Calculated properties

Within DFT (PBEsol), a ruthenium dopant on a rhodium site in hexagonal Nb2Mn3Rh in P6_3/mmc (1 in 6) is found to have a substitution energy of 0.35 eV.
Within vdW-DF2, Li substituting for Au in Zr3Au2Al in Fd-3m (1 in 8) (remark: doubtful: it includes the strain energy of another functional's geometry) is found to have a substitution energy of 0.53 eV.
A zinc dopant on a gallium site in rhombohedral Ca4Ag2InGa in R-3m (1 in 4) was studied in optPBE-vdW (remark: doubtful: it includes the strain energy of another functional's geometry), where its substitution energy equals 0.34 eV.
Within r2SCAN+D4, an iodine dopant on a tellurium site (next to 1 As and 2 Sb) in orthorhombic SbAsTe3 in Pnma (1 in 24) (remark: doubtful: it includes the strain energy of another functional's geometry) is found to have a substitution energy of 0.01 eV.
A phosphorus dopant on a selenium site (6-fold site) in monoclinic Rb2BaSn2Se4 in C2/m (1 in 12) was studied in PET-MAD-S 1.6 (machine-learned potential), where its substitution energy equals 1.77 eV.
A platinum dopant on a gold site (site 4 of 4) in tetragonal CaAu4Al8Si in P4mm (1 in 8) was studied in hybrid DFT (HSE06), where its substitution energy equals -1.35 eV.
Within MACE-MPA-0 (machine-learned potential), a magnesium dopant on a lithium site in rhombohedral Li2TlBiCl6 in R-3 (1 in 6) is found to have a substitution energy of -0.20 eV.
A niobium dopant on a zirconium site (site 1 of 2) in orthorhombic ZrNiSi in Imm2 (1 in 8) was studied in SevenNet-l3i5 (machine-learned potential), where its substitution energy equals 0.64 eV.
Si substituting for Ga (site 4 of 4) in InGa4Al3As8 in Pm (1 in 16) was studied in hybrid DFT (HSE06) (remark: doubtful: it includes the strain energy of another functional's geometry), where its substitution energy equals 1.96 eV.
Within DFT (PBEsol), a selenium dopant on a carbon site (site 5 of 5) in trigonal SiC (silicon carbide) in P3m1 (1 in 20) is found to have a substitution energy of 3.47 eV.
Within r2SCAN+D3(BJ)-ATM, a chlorine dopant on a sulfur site (next to 4 Cd) in trigonal CdHgS2 in P3m1 (1 in 16) is found to have a substitution energy of 0.31 eV.
A selenium dopant on a chlorine site (4-fold site) in orthorhombic RbLiCl2 in Cmcm (1 in 24) was studied in DFT (PBEsol), where its substitution energy equals 3.32 eV.
A bismuth dopant on a scandium site in cubic ScZr3O in Pm-3m (1 in 8) was studied in DFT (PBEsol) (remark: doubtful), where its substitution energy equals 0.12 eV.
Co substituting for Pt in Pt2Si in I4/mmm (1 in 16) was studied in DFT (r2SCAN) (remark: doubtful: the cell's symmetry or starting geometry may have kept it from a lower structure), where its substitution energy equals 0.91 eV.
Within DFT (r2SCAN), W substituting for Mo in Ti2MoPd in P4/mmm (1 in 8) is found to have a substitution energy of 0.32 eV.
A lead dopant on a bismuth site (site 1 of 2) in tetragonal Ca8Bi5S in I-4 (1 in 10) was studied in DFT (LDA), where its substitution energy equals 1.17 eV.
In substituting for Hg in K2HgSnSe4 in I-42m (1 in 4) was studied in hybrid DFT (HSE06) (remark: doubtful: the k-mesh, or the interpolation on it, may be too coarse), where its substitution energy equals 0.19 eV.
A nitrogen dopant on an oxygen site (next to 3 Hf) in triclinic PbHfO3 (lead hafnate) in P-1 (1 in 18) was studied in r2SCAN+rVV10, where its substitution energy equals 5.07 eV.
Within r2SCAN+rVV10+SOC, an indium dopant on a germanium site (site 1 of 3) in orthorhombic Ge3Si3C4 in Imm2 (1 in 15) (remark: doubtful: it includes the strain energy of another functional's geometry) is found to have a substitution energy of 0.30 eV.
Within DFT (PBEsol), a scandium dopant on a titanium site in cubic TiAuAl in F-43m (1 in 8) is found to have a substitution energy of -0.30 eV.
Within BEEF-vdW, C substituting for O (site 5 of 7) in Ba2Ti13O22 in Cmce (1 in 44) is found to have a substitution energy of 4.69 eV.
A selenium dopant on a tellurium site in tetragonal Pd2MnTe4 in I4_1/amd (1 in 16) was studied in vdW-DF-cx (remark: doubtful: it includes the strain energy of another functional's geometry), where its substitution energy equals -0.21 eV.
S substituting for Sb (site 4 of 4) in HgGa4Sb4Se in Cm (1 in 12) was studied in DFT (LDA) (remark: doubtful: it includes the strain energy of another functional's geometry), where its substitution energy equals 0.08 eV.
Within DFT (PBEsol), a lutetium dopant on a niobium site (next to 5 Au and 9 Nb) in tetragonal Nb3Au2 in I4/mmm (1 in 15) is found to have a substitution energy of -0.18 eV.